Computed values

Task: estimate the r2SCAN result for orthorhombic Li2SrSnTe2Se2 (space group Fmm2) (remark: without LO-TO splitting).
Answer: highest zone-center phonon 336 cm-1